[r2SCAN] H_O defect, a single H in place of O, in a-Ga2O3, charge 0, with H bonded to Ga at 1.68 Å, Ga at 2.00 Å, and 2.48 Å from the nearest O (remark: a learned potential made the glass): Bader charge of H = -0.50 e
[a collision-limit estimate on r²SCAN-D4//PBE0-D3(BJ)] gas-phase reaction TaF(OH)4 → TaF(OH)3 + OH (remark: not checked against measurements): log10 of an upper bound on the high-pressure rate constant in s⁻¹ (200 °C) = -33.0, log10 of an upper bound on the high-pressure rate constant in s⁻¹ (300 °C) = -23.8, log10 of an upper bound on the high-pressure rate constant in s⁻¹ (400 °C) = -17.4
[transition-state theory on HSE06-D3(BJ)//r²SCAN+rVV10] amorphous Al2O3 with 7.2 OH/nm², reaction O-H* + Ru(tmm)(CO)3 → O-Ru(CO)3(tmm·H)* (Ru(tmm)(CO)3 = tricarbonyl(trimethylenemethane)ruthenium) at a full inhibitor layer of butylphosphonic acid (bound by BuPO3H2 + OH* → PC4H10O3* + H2O; 5.4 per nm²), 1.11 nm² cell, gas at 10 Pa (remark: not checked against measurements; a structure isn't fully relaxed; from a constrained structure, not a true saddle; one patch of a glass that a learned potential made; the reference layer relaxed to a lower form; the slab has a lower form; with estimated vibrations): log10 of the rate constant of the reaction from the adsorbed state in s⁻¹ (250 °C) = -121.6
[ωB97M-V/SMD//B3LYP-D4] third intermediate in the aqueous cleavage of the Si-Ge bond of Si(OSiH3)(GeH3)2-GeH3 (a cluster model of SiGe under its native oxide) by HF2⁻, 3 further explicit waters, etchant at 1 mol/L, associative path; at this point: with the bond broken and a new group on the center: intrinsic atomic orbital charge on the central Si = 1.23 e, intrinsic atomic orbital charge on the leaving Ge = -0.30 e
[HSE06 ΔSCF on r²SCAN geometries] BN (F-43m), S(N), charge +1, atom: N with 4 B at 1.53 to 1.58 Å, 2.6 Å from the defect (remark: such values missed their lab check): core-level N 1s binding-energy shift (relative to the perfect crystal) = 0.79 eV
[r²SCAN+rVV10] Lu-substituted Al0.83Sc0.17N in the zinc blende structure, with a Lu cation site fraction of 16.7%, stress-free, one quasi-random Al32Sc8Lu8N48 cell: effective coordination number of N = 3.8, mean bond length of N = 1.960 Å
[HSE06] GaP, H(P): distance from the H atom to its nearest neighbour, Ga (charge -2) = 1.62 Å, displacement of the H atom from the lattice site (charge -2) = 1.10 Å
[harmonic transition-state theory on RPBE//rev-vdW-DF2] the reaction N2H4* + O* → NH2NH* + OH* on Ru(10-15) (remark: the barrier may be too low, as DFT didn't follow the whole path): log10 of the forward rate constant in s⁻¹ (200 °C, per site at unit coverages) = 4.2, log10 of the forward rate constant in s⁻¹ (300 °C, per site at unit coverages) = 5.6, log10 of the forward rate constant in s⁻¹ (400 °C, per site at unit coverages) = 6.6, log10 of the backward rate constant in s⁻¹ (300 °C, per site at unit coverages) = 5.0
[r²SCAN+rVV10] NH2/NH-terminated amorphous Si3N4 (4.3 NH2/nm², 4.3 NH/nm²), reaction N-H* + MoO2Cl2 → N-MoO2Cl* + HCl at a full inhibitor layer of benzotriazole (bound by benzotriazole + NH2* → C6H4N3* + NH3; 3.4 per nm²), less one molecule per cell,, 1.16 nm² cell (remark: not checked against measurements; its edge-sharing tetrahedra may be unusually reactive; one patch of a glass that a learned potential made; the slab has a lower form): transition-state energy (relative to the separated reactants) = 0.40 eV, activation barrier (from the adsorbed state) = 1.61 eV, reaction energy (from the separated reactants to the adsorbed products) = 0.20 eV, reaction energy (from the separated reactants to the separated products) = 0.03 eV
[LAK on r²SCAN geometries] a-In-Zn-O (cation ratio In:Zn = 1:5), In atom (bonded to 5 O; 3.39 Å from the defect) at an O vacancy holding one H (charge +1; as H on metal; the missing O was bonded to 3 In; nearest metals In at 2.1 Å, In at 2.2 Å, In at 2.9 Å, In at 3.5 Å and Zn at 3.6 Å) (remark: such values missed their lab check, which had only other elements; a learned potential made the glass): quadrupole coupling C_Q of ¹¹⁵In = 244 MHz
[LAK on r²SCAN geometries] amorphous InGaZnO4, In atom (bonded to 5 O; 2.78 Å from the defect) at interstitial H (charge +1; as a hydroxyl; nearest metals Ga at 2.4 Å, Ga at 2.6 Å, In at 2.7 Å, In at 2.8 Å and In at 2.8 Å) (remark: such values missed their lab check, which had only other elements; a learned potential made the glass): quadrupole coupling C_Q of ¹¹⁵In = 260 MHz
[r²SCAN-D4//PBE0-D3(BJ)] the gas-phase reaction IrCp(CO)(SMe2) → IrCp(SMe2) + CO (remark: not checked against measurements; a ground state's spin is unsure): bond dissociation enthalpy at 298 K = 305.0 kJ/mol
[r2SCAN] amorphous In-Ga-Zn oxide (In:Ga:Zn = 2:3:1), In atom (neighbours O at 2.06, 2.10, 2.20, 2.20, 2.45 and 2.48 Å; nearest metal Ga at 3.01 Å; 5.13 Å from the defect) at an O vacancy (charge +1; the missing O was bonded to 1 In and 2 Ga; nearest metals Ga at 1.8 Å, In at 2.3 Å, Ga at 2.6 Å, Ga at 3.4 Å and Ga at 3.8 Å) (remark: a learned potential made the glass; this form is never the stable one in HSE06): net s spin on the atom (in its PAW sphere) = 0.003 electrons, net p spin on the atom (in its PAW sphere) = 0.001 electrons, net d spin on the atom (in its PAW sphere) = 0.001 electrons
[RPBE//r²SCAN+rVV10] GaF3(01-12) with a single GaF3 unit added, reaction Ga(hfac)* + 2 F* → GaF2(hfac)(g) at the added Ga atom (originally bonded to 6 F), 2.01 nm² cell (remark: not checked against measurements): desorption energy of the etch product = 0.32 eV
[rev-vdW-DF2//r²SCAN+rVV10] HfCp2Me2 adsorbed on amorphous SiO2 with 4.1 OH per nm², coverage 0.69 per nm², intact (remark: the same calculation in r2SCAN+rVV10 missed its lab check; one small patch, and a learned potential made the glass; the surface is metastable, as it has a lower form): adsorption energy (negative if bound) = -1.06 eV
[r2SCAN] 4H-SiC, Mo(C), on the 2b site with 4 Si neighbours at a mean 1.88 Å: distance from the Mo atom to its nearest neighbour, C (charge +3) = 2.17 Å, displacement of the Mo atom from the lattice site (charge +3) = 1.62 Å, distance from the Mo atom to its nearest neighbour, Si (charge +2) = 2.20 Å, displacement of the Mo atom from the lattice site (charge +2) = 1.55 Å, distance from the Mo atom to its nearest neighbour, Si (charge +1) = 2.20 Å, displacement of the Mo atom from the lattice site (charge +1) = 1.22 Å
[rev-vdW-DF2//r²SCAN+rVV10] clean (100) surface of TiN, reaction AlMe3 → AlMe2* + Me* (dissociative adsorption), 1.16 nm² cell (remark: r2SCAN+rVV10 missed its lab check on barriers; its electronic state is in doubt): activation barrier (from the adsorbed state) = 1.48 eV, transition-state energy (relative to the separated reactants) = -0.31 eV, reverse barrier = 0.01 eV
[PBEsol] Al4Ca (I4/mmm), Cl(Ca) (remark: not checked against measurements): formation energy relative to that of Cl's most stable site (extreme Al-rich limit, where a native defect costs no energy) = 0.00 eV, formation energy relative to that of Cl's most stable site (extreme Ca-rich limit, where a native defect costs no energy) = 1.86 eV, formation energy relative to that of Cl's most stable site (chemical potentials midway between their two extremes) = 0.56 eV
[ωB97M-V/SMD//B3LYP-D4 with 12 explicit outer waters and a learned potential's vibrations] aqueous conversion of [Zr(H3SiO4)2(OH)2(H2O)3] (pentagonal bipyramidal, singlet, ligand bound by 2 O, protonated at O ×6) to [Zr(H3SiO4)2(OH)2(H2O)2] (octahedral, singlet, ligand bound by 2 O, protonated at O ×6), balanced by liquid water; ligand, in any protonation state: silicate (remark: not checked against measurements; unsure by about 10 kJ/mol): standard Gibbs energy change at 25 °C = 0.0 kJ/mol
[HSE06 on r²SCAN geometries] amorphous InGaZnO_x (In/Ga/Zn molar ratio 3/1/1), Zn atom (neighbours O at 2.03, 2.03, 2.04 and 2.09 Å; nearest metal Zn at 3.14 Å; 4.59 Å from the defect) at an O vacancy (charge +1; the missing O was bonded to 2 In and 1 Ga; nearest metals Ga at 1.8 Å, In at 2.0 Å, In at 2.9 Å, In at 3.3 Å and Zn at 3.3 Å) (remark: not checked against measurements; a learned potential made the glass; the isotropic part lacks core polarization; this form is never the stable one in HSE06): isotropic ⁶⁷Zn hyperfine coupling = 38.7 MHz, principal ⁶⁷Zn hyperfine value (smallest in size) = 37.3 MHz, principal ⁶⁷Zn hyperfine value (middle in size) = 37.5 MHz, principal ⁶⁷Zn hyperfine value (largest in size) = 41.3 MHz
[vdW-DF2] SiH2Cl2 adsorption complex on clean Co(0001), coverage 1.19 per nm², reacted: split into SiCl2 (on Co) and 2 × H (on Co), 2 Si-H bonds opened: shortest bond from adsorbate Si to surface Co = 2.28 Å
[transition-state theory with Eckart tunneling on PBE0-D3(BJ)//ωB97X-D3(BJ)] the gas-phase protolysis SiH(CH3)3 + HI → SiHI(CH3)2 + CH4 (remark: the same calculation in ωB97M-V missed its lab check on rates): log10 of the rate constant in cm³ molecule⁻¹ s⁻¹ (100 °C, high-pressure limit) = -30.2, log10 of the rate constant in cm³ molecule⁻¹ s⁻¹ (200 °C, high-pressure limit) = -26.6, log10 of the rate constant in cm³ molecule⁻¹ s⁻¹ (300 °C, high-pressure limit) = -24.2, log10 of the rate constant in cm³ molecule⁻¹ s⁻¹ (400 °C, high-pressure limit) = -22.5
[r²SCAN+rVV10//rev-vdW-DF2] the reaction Ti(CH3CH(CH3)O)4(g) + 1/2 [AlCl3]2(g) + 7/2 H2(g) → TiAl(s) + 4 CH3CH(CH3)OH(g) + 3 HCl(g) (remark: this method missed its lab check, putting depositions too far uphill): electronic reaction energy = 7.35 eV, reaction free energy with each gas at 1 bar (200 °C) = 5.94 eV, reaction free energy with each gas at 1 bar (300 °C) = 5.58 eV, reaction free energy with each gas at 1 bar (400 °C) = 5.25 eV
[transition-state theory on r²SCAN+rVV10] amorphous WO3, OH coverage 4.1 nm⁻² (native WOx model), reaction O-H* + Ru(EtCp)2 → O-Ru(EtCp)* + EtCpH (Ru(EtCp)2 = bis(ethylcyclopentadienyl)ruthenium) at a full inhibitor layer of acetic acid (bound by AcOH + OH* → C2H3O2* + H2O; 3.4 per nm²), less one molecule per cell,, 1.46 nm² cell, gas at 10 Pa (remark: not checked against measurements; one patch of a glass that a learned potential made; the separated products may be too high; with estimated vibrations): Arrhenius activation energy of desorption of the gaseous product (250 °C) = 0.80 eV, log10 of the prefactor of desorption of the gaseous product in s⁻¹ (250 °C) = 19.6, log10 of the rate constant of desorption of the gaseous product in s⁻¹ (250 °C) = 11.9